| Crystal | Symmetry | System | Method | Remark | Formation energy [eV] |
|---|---|---|---|---|---|
| Ti4AuSiN2 | P-6m2, #187 | neutral Au self-interstitial (Au_i), 32-atom cell, from the pure elements | PET-OMat-S (machine-learned potential) | - | 1.52 |
| In2Ga2AsSb3 | Amm2 | neutral Ga vacancy (next to 2 As and 2 Sb), 32-atom cell, from the pure elements | DFT (PBEsol) | - | 2.06 |
| ScInN2 | Pmmm, #47 | neutral N vacancy (VN) (next to 6 Sc), 24-atom cell, from the pure elements | HSE06 hybrid DFT | doubtful: it includes the strain energy of another functional's geometry | 4.64 |
| BaFe2Al9 | P6/mmm, #191 | neutral Al-on-Fe antisite defect (AlFe), 24-atom cell, from the pure elements | DFT (PBEsol) | - | 2.25 |
| CaPdCd | Pnma | neutral Ca-on-Cd antisite, 24-atom cell, from the pure elements | DFT-LDA | doubtful: it includes the strain energy of another functional's geometry | -0.08 |
| ZrIrRhIn | I-4m2, #119 | neutral Ir vacancy (VIr), 32-atom cell, from the pure elements | vdW-DF-C09 | doubtful: it includes the strain energy of another functional's geometry | 1.98 |
| Zr4SiC2 | P21/m | neutral Si vacancy, 28-atom cell, from the pure elements | DFT (PBEsol) | - | 2.92 |
| Co4InS8 | F-43m | neutral Co-on-S antisite (3-fold site), 26-atom cell, from the pure elements | HSE06 hybrid DFT | doubtful: it includes the strain energy of another functional's geometry | 1.48 |